Simulation summary

gas-phase dissociative ionization e⁻ + SiF2(OiPr) → SiF2⁺ + OiPr + 2 e⁻ / PBE0-D3(BJ)//ωB97X-D3(BJ) (remark: not checked against measurements) / thermodynamic energy threshold E$_{thr}$ at 0 K 13.54 eV
OH-terminated amorphous Al$_2$O$_3$ (7.2 OH nm⁻²), reaction O-H* + MoO2Cl2 → O-MoO2Cl* + HCl at a full inhibitor layer of hexafluoroacetylacetone (enol) (bound by Hhfac + OH* → C5HO2F6* + H2O; 2.7 per nm²), 1.11 nm² supercell / optB88-vdW//r2SCAN+rVV10 (remark: not checked against measurements; one patch of a glass that a learned potential made; the slab has a lower form) / transition-state energy relative to the separated reactants 0.89 eV / transition-state energy relative to the adsorbed state 1.47 eV / adsorbed-product state energy with respect to the isolated reactants 0.23 eV / E(separated products) − E(separated reactants) 0.39 eV
isolated Re atom on a suspended pristine 1T-HfSe$_2$ monolayer / r2SCAN+rVV10 (remark: not checked against measurements) / trans-sheet penetration energy barrier measured from the as-landed position 1.31 eV
HfZrO4 (P-1), H on O's site, an ordered alloy, on the 2i site with 1 Hf + 2 Zr + 1 O neighbours at a mean 2.20 Å / DFT (r2SCAN) (remark: this charge state isn't settled) / nearest-neighbour H–Hf distance, charge state -2 1.98 Å / Δr(H) from the lattice site, q = -2 1.30 Å
amorphous Si$_3$N$_4$ film surface with NH$_2$ and NH site densities of 4.3 and 4.3 nm⁻², respectively, reaction [C8H17O3P]H* + RuO4 → [C8H17O3P]ORuO2(OH)* at a full inhibitor layer of octylphosphonic acid (bound by OctPO3H2 + NH2* → PC8H18O3* + NH3; 4.3 per nm²), less one molecule per cell,, 1.16 nm² supercell / r2SCAN+rVV10 (remark: an unconfirmed saddle; one patch of a glass that a learned potential made; the reference layer relaxed to a lower form; the slab has a lower form) / atoms-in-molecules (AIM) charge of the reacting C atom at the transition state -0.77 e / atoms-in-molecules (AIM) charge of the reacting H atom at the transition state 0.43 e
Si(100)-p(2×2) (clean, buckled dimers), O atom (bonded to 2 H, and to Si of the surface) of intact adsorbed H2O, coverage 0.85 × 10¹⁴ cm⁻² / r2SCAN ΔSCF on r2SCAN+rVV10 geometries (remark: not checked against measurements) / XPS chemical shift of O 1s vs. O bonded to 2 H in H$_2$O(g) 0.11 eV / O 1s initial-state shift vs. O bound to 2 H in H$_2$O(g) 3.77 eV / core-hole screening part of the O 1s CLS relative to O coordinated to 2 H in an isolated H$_2$O molecule -3.66 eV
atomic Ti adsorbed on Si-terminated C54-TiSi2(111) precovered with 2.2 Ti(Cp) per nm², surface cell area 1.82 nm² / RPBE//rev-vdW-DF2 (remark: the same calculation in rev-vdW-DF2 missed its lab check on clean surfaces; the program warned about an electronic state) / formation energy relative to Ti(s) 0.16 eV
gaseous MoCp2(OH)2, name: bis(cyclopentadienyl)dihydroxomolybdenum / ωB97M-V//ωB97X-D3(BJ) (remark: not checked against measurements) / VIE 6.54 eV / first adiabatic ionization energy 6.17 eV
gaseous In(O)Me, name: methyloxoindium / PBE0-D3(BJ)//ωB97X-D3(BJ) (remark: not checked against measurements) / VIE 8.62 eV / first adiabatic ionization energy 8.36 eV / adiabatic EA 0.81 eV / anion vertical electron detachment energy (VEDE) 1.69 eV
gaseous Si(CH2Ph)F3, name: (benzyl)trifluorosilane / ωB97M-V//ωB97X-D3(BJ) / E(cation, optimized) − E(cation, neutral geometry) -0.26 eV
4H-SiC, point defect $\mathrm{Cr_{Si}}$, 4H polytype, charge -2, spin 2, on the quasi-cubic site of Si, about C3v symmetry / hybrid DFT (HSE06) / total spin-up minus spin-down population of the C atoms 0.21 electrons / total spin-up minus spin-down population of the Cr atoms 3.40 electrons / total spin-up minus spin-down population of the Si atoms 0.40 electrons
SiH$_2$N(C(CH$_3$)(NCH(CH$_3$)$_2$))(CH(CH$_3$)$_2$)/NiSi(111) (Ni/Si-terminated) / RPBE//rev-vdW-DF2 (remark: the same calculation in rev-vdW-DF2 missed its lab check) / formation energy relative to CH$_4$(g), NH$_3$(g), SiH$_4$(g) and H$_2$(g) 7.99 eV
gaseous Ge(OMe)2, name: dimethoxogermanium / ωB97M-V//ωB97X-D3(BJ) / weight of Ge-centered 4p orbitals in the relaxed anion's excess-electron orbital 89 % / weight of O-centered 2p orbitals in the relaxed anion's excess-electron orbital 6 % / r$_{rms}$ (added-electron orbital, anion at its optimized geometry) 2.2 Å
a-InGaZnO (In:Ga:Zn = 2:1:1), Zn atom (bonded to 4 O; 3.64 Å from the defect) at an O vacancy (charge +2; the missing O was bonded to 4 In; nearest metals In at 2.1 Å, In at 2.5 Å, In at 2.6 Å, In at 2.7 Å and Zn at 3.6 Å) / LAK on r2SCAN geometries (remark: such values missed their lab check; a learned potential made the glass) / C_Q(⁶⁷Zn) 23.0 MHz
surface dissociation step AlBrI* + * → AlBr* + I* on Al/Sc-terminated Al$_3$Sc(111) / rev-vdW-DF2 (remark: this method missed its lab check) / transition-state energy relative to the adsorbed reactant 0.05 eV
gaseous ZrF2(OH)2, name: difluorodihydroxozirconium / B2GP-PLYP-D3(BJ)//ωB97X-D3(BJ) (remark: not checked against measurements; the ion is at best metastable) / anion vertical electron detachment energy (VEDE) 1.16 eV
AlMe3 adsorbed on Si0.5Ge0.5(100)-(2×1), with one H on each dimer atom, coverage 0.82 per nm², reacted: split into AlC2H6 (on Ge) and CH3 (on Si), 1 Al-C bond opened / ωB97M-V//r2SCAN+rVV10 (remark: not checked against measurements; one random arrangement of the alloy; counts from the monomer, though the vapour can be largely dimers; other products may be lower) / reactive chemisorption energy, gas-phase reference (negative = exothermic) -0.98 eV
an O vacancy near the interface of amorphous Al2O3 on amorphous InGa3Zn2O8, 1.1 Å into the amorphous InGa3Zn2O8 from interface 1, at a site bonded to 2 Ga + 1 In / TASK (remark: one site in one model; shallow levels aren't counted; a lower structure may be missing) / q for E$_{VBM}$ ≤ E$_F$ ≤ E$_{CBM}$ in a-InGa$_3$Zn$_2$O$_8$ 2 e
RuSi (Pm-3m), antisite disorder, long-range order parameter 0.75, where 1 is ordered and 0 random / r2SCAN on PBEsol geometries (remark: the lattice partly rebuilt itself on relaxing; a cell changed shape, which a film might not allow; not fully relaxed) / N(E$_F$) 0.30 states/(eV atom) / excess energy per atom over the defect-free crystal 0.231 eV/atom
gaseous MoF5(NHMe), name: pentafluoro(methylamido)molybdenum / ωB97M-V//ωB97X-D3(BJ) / weight of Mo-centered 4d orbitals in the relaxed anion's excess-electron orbital 67 % / weight of F-centered 2p orbitals in the relaxed anion's excess-electron orbital 24 % / weight of the relaxed anion's excess-electron orbital outside the span of the occupied free-atom shells 6 % / r$_{rms}$ (added-electron orbital, anion at its optimized geometry) 1.3 Å
Sc solute at the (10$\bar{1}$1)[1$\bar{2}$10] STGB in hcp Ru, solute in place of Ru, solute density per area 2.53 nm⁻² / LAK + Landauer transport (remark: the same calculation in r2SCAN missed its lab check on pure metals' clean boundaries; may not be converged) / ΔRA relative to the clean boundary 0.213 fΩ m² / RA product 0.500 fΩ m² / electron reflection coefficient R (mean) 44.9 % / area-normalized Landauer conductance 0.8980 ×10¹⁵ S/m²
Ge(SH)$_3$⁻ + SH channel of dissociative attachment to Ge(SH)$_4$ in the gas phase / ωB97M-V//ωB97X-D3(BJ) (remark: not checked against measurements) / thermodynamic energy threshold E$_{thr}$ at 0 K 0.19 eV
the reaction Mo(CH2CHCH2)Cp(CO)* → MoCp(CO)* + CH2CHCH2* on Mo(321) / rev-vdW-DF2 (remark: this method puts whole depositions too far uphill) / reaction energy with each species adsorbed separately -0.73 eV
wurtzite-type GaN with magnesium substituted on 8.33% and hafnium on 8.33% of the cation sites, (0001) film, -2% biaxial strain, one Ga$_{40}$Mg$_4$Hf$_4$N$_{48}$ SQS / r2SCAN+rVV10 (remark: not checked against measurements) / ε$_⊥$^S (static, E ⊥ c) 9.44 / clamped static relative permittivity along the c axis 11.25